DFT results

Co3Ni4Rh in C2/m by r2SCAN meta-GGA => nearest neighbours (Co–Ni) 2.46 Å, nearest neighbours (Ni–Ni) 2.48 Å, nearest neighbours (Co–Rh) 2.50 Å
ScRuRhGe in #216 by r2SCAN meta-GGA => nearest neighbours (Ru–Ge) 2.67 Å, nearest neighbours (Sc–Rh) 2.67 Å, nearest neighbours (Sc–Ru) 2.67 Å
BiMgPaO6 in P312 by r2SCAN meta-GGA => nearest neighbours (Mg–O) 2.09 Å, nearest neighbours (Bi–O) 2.10 Å, nearest neighbours (Pa–O) 2.20 Å
C15H18O7 in P21 by r2SCAN+rVV10 => nearest neighbours (H–O) 0.98 Å, nearest neighbours (C–H) 1.08 Å, nearest neighbours (C–O) 1.21 Å, nearest neighbours (C–C) 1.33 Å
Fr2Pt3O8 in C2/m by r2SCAN meta-GGA => nearest neighbours (Pt–O) 1.97 Å, nearest neighbours (Fr–O) 2.90 Å
KBeCrS3 in #63 by r2SCAN meta-GGA => nearest neighbours (Be–S) 2.07 Å, nearest neighbours (Cr–S) 2.43 Å, nearest neighbours (K–S) 3.18 Å
Y2InAl in Amm2 by r2SCAN meta-GGA => nearest neighbours (In–Al) 2.76 Å, nearest neighbours (Y–Al) 3.17 Å, nearest neighbours (Y–In) 3.17 Å
TaNbSe4 in #187 by r2SCAN+rVV10 => nearest neighbours (Ta–Se) 2.60 Å, nearest neighbours (Nb–Se) 2.61 Å
BaPtGe2 in #63 by r2SCAN meta-GGA => nearest neighbours (Pt–Ge) 2.58 Å, nearest neighbours (Ba–Ge) 3.32 Å
Ac2NpO6 in #58 by r2SCAN+U => nearest neighbours (Np–O) 2.01 Å, nearest neighbours (Ac–O) 2.45 Å
YCuHfS4 in #74 by r2SCAN meta-GGA => nearest neighbours (Cu–S) 2.31 Å, nearest neighbours (Hf–S) 2.54 Å, nearest neighbours (Y–S) 2.69 Å
Ti6AlSi in #187 by r2SCAN meta-GGA => nearest neighbours (Ti–Ti) 2.74 Å, nearest neighbours (Ti–Si) 2.78 Å, nearest neighbours (Ti–Al) 2.80 Å